{"compound": "La₂Pd₃AgP₄", "space_group": "C222, No. 21", "system": "Au incorporated on the Pd sublattice (AuPd) (4-fold site), sublattice concentration 1/9", "method": "DFT-PBEsol", "substitutional energy [eV]": 0.8}
{"compound": "Zr₃RhGa₅", "space_group": "P31m, No. 157", "system": "neutral native Rh interstitial (Rhᵢ), cell size N_atoms = 27", "method": "DFT-HSE06", "DOS within ~0.4 eV of EF [states/eV per atom]": 0.294}
{"compound": "Cd3HgS3Se", "space_group": "Cm", "system": "(010) surface, 8.4 Å film", "method": "vdW-DF2", "remark": "doubtful: it includes the strain energy of another functional's geometry", "surface energy [J m⁻²]": 0.3}
{"compound": "Fe₂Pt₃Al(010) surface", "space_group": "Cmmm, No. 65", "system": "slab thickness = 11.7 Å", "method": "DFT-r2SCAN", "magnetization M [μ_B/atom]": 1.2}
{"compound": "MgV₂O₄", "space_group": "I4₁/amd, No. 141", "system": "Bi incorporated on the Mg sublattice (Bi_Mg), sublattice concentration 1/4", "method": "BEEF-vdW", "remark": "not the ground state; doubtful: it includes the strain energy of another functional's geometry", "substitutional energy [eV]": 5.3}
{"compound": "TlSe-type InGaSe2", "space_group": "I4/mcm", "system": "neutral Ga vacancy, 32-atom cell", "method": "DFT-PBEsol", "DOS within ~0.4 eV of EF [states/eV per atom]": 0.396}
{"compound": "VMo", "space_group": "Fd-3m", "system": "neutral V vacancy, 32-atom cell, V-rich", "method": "OFR2", "remark": "doubtful: it includes the strain energy of another functional's geometry", "energy of formation [eV]": 3.5}
{"compound": "Fe₂GeO₅(001) surface", "space_group": "Cmcm, No. 63", "system": "slab thickness = 14.2 Å", "method": "rigid-ion Morse (force field)", "surface energy [J m⁻²]": 2.3}
{"compound": "SrMgZn₂Ge₂(112̄0) surface", "space_group": "P3̄m1, No. 164", "system": "slab thickness = 10.7 Å", "method": "HSE12s", "theoretical bandgap [eV]": 0.0}
{"compound": "NaTaO₃", "space_group": "R3c, No. 161", "method": "DFT-r2SCAN", "remark": "doubtful: two programs disagree under PBEsol", "average nearest-neighbor distance ⟨dNN⟩ [Å]": 2.027}
{"compound": "orthorhombic V₂O₅", "space_group": "Pmmn, No. 59", "system": "Br incorporated on the O sublattice (Br_O) (1-fold site), sublattice concentration 1/20", "method": "DFT-HSE06", "remark": "doubtful: it includes the strain energy of another functional's geometry", "substitutional energy [eV]": 1.8}
{"compound": "TaNbWMo", "space_group": "Cmm2, No. 35", "system": "neutral antisite Nb on the Mo sublattice (NbMo), cell size N_atoms = 36", "method": "OFR2", "remark": "doubtful", "DOS within ~0.4 eV of EF [states/eV per atom]": 0.749}
{"compound": "ZrTi₂Al₅", "space_group": "I4/mmm, No. 139", "system": "Sn incorporated on the Al sublattice (SnAl) (next to 8 Al and 4 Zr), sublattice concentration 1/25", "method": "DFT-r2SCAN", "substitutional energy [eV]": 0.7}
{"compound": "Ag₅Cu₄", "space_group": "P31m, No. 157", "method": "rev-vdW-DF2", "remark": "doubtful: it includes the strain energy of another functional's geometry", "enthalpy of formation [eV/atom]": 0.1}
{"compound": "Sn₂GeSi(010) surface", "space_group": "P2₁/m, No. 11", "system": "slab thickness 6.4 Å, H-passivated", "method": "WC", "theoretical minimum direct band gap [eV]": 1.445}
{"compound": "Hf5N4", "space_group": "I4/m", "system": "(101) surface, 11.5 Å film", "method": "HSEsol", "theoretical bandgap [eV]": 0.0}
{"compound": "Ir2Rh7", "space_group": "P-31m", "system": "Ni substituting for Ir, 1 in 6", "method": "DFT-PBEsol", "DOS within ~0.4 eV of EF [states/eV per atom]": 1.303}
{"compound": "BaScAuTe₃(110) surface", "space_group": "Cmcm, No. 63", "system": "slab thickness = 8.3 Å", "method": "HSEsol", "VBM depth below vacuum [eV]": 4.7}
{"compound": "Ba₂LaTaO₆", "space_group": "R3̄, No. 148", "system": "Cs incorporated on the Ba sublattice (CsBa), 12.5% Cs-doped", "method": "N12", "net spin magnetic moment per cell [μ_B]": 0.999, "maximum local spin moment [μ_B]": 0.055}
{"compound": "Mg₂Y₂Cu", "space_group": "C2/c, No. 15", "system": "neutral antisite Cu on the Y sublattice (CuY), 30-atom host supercell, chemical potentials taken from the elemental phases", "method": "DFT (LDA)", "remark": "doubtful: it includes the strain energy of another functional's geometry", "energy of formation [eV]": 1.3}
{"compound": "V₃N₂", "space_group": "R3̄c, No. 167", "system": "neutral native N interstitial (Nᵢ), 40-atom supercell, V-rich conditions", "method": "PET-OMat-S (machine-learned potential)", "energy of formation [eV]": 1.9}
{"compound": "TaTiCo₅Ru", "space_group": "Pmm2, No. 25", "method": "DFT-r2SCAN", "remark": "doubtful: the cell and its end members may not have kept one structure", "alloy formation enthalpy from the Pmm2 parent compounds TaTiCo₆ and TaTiRu₆ [meV/atom]": 113.7}
{"compound": "La₆IrP₂Se₃", "space_group": "P1̄, No. 2", "system": "neutral interstitial H (Hᵢ), 36-atom host supercell, chemical potentials taken from the elemental phases", "method": "SOGGA", "remark": "doubtful: it includes the strain energy of another functional's geometry", "energy of formation [eV]": -0.6}
{"compound": "Y₃CuO₆", "space_group": "P1̄, No. 2", "method": "SevenNet-l3i5 (machine-learned potential)", "lowest zone-centre optic mode frequency (negative when imaginary) [cm-1]": 102.9}